When SrSc2B2O7 (space group No. 155) is calculated with LDA (remark: doubtful), the hole mass (harmonic mean over directions) is 4.211 m_e. When AlSiGeTaO8 (space group No. 119) (biaxially strained by +1% in the (001) plane) is calculated with r²SCAN (remark: doubtful), the hole mass (harmonic mean over directions) is 1.446 m_e. When ordered W0.25Mo0.75Te2 (space group No. 44) (-1% uniaxial strain parallel to [100]) is calculated with rev-vdW-DF2 (remark: doubtful), the hole mass (harmonic mean over directions) is 0.656 m_e. When α-Ga2O3 (space group No. 167) (ε = +2.4% along [11-20], all other strain components zero) is calculated with vdW-DF-cx (remark: doubtful), the hole mass (harmonic mean over directions) is 1.374 m_e. When H2SeO4 (space group No. 19) (ε = +1% along [010], all other strain components zero) is calculated with LDA (remark: doubtful), the hole mass (harmonic mean over directions) is 4.399 m_e. We ran WC on In7P5As2 (space group No. 160) (remark: doubtful: the gap is so narrow that the bands may be inverted) and found that its hole mass (harmonic mean over directions) is 0.080 m_e. When ZrTi3O8 (space group P-4m2) is calculated with GGA-PBE (remark: doubtful), the hole mass (harmonic mean over directions) is 1.905 m_e. When PbSrTi2O6 (space group Fm-3m) is calculated with GGA-PBE (remark: doubtful), the hole mass (harmonic mean over directions) is 1.435 m_e.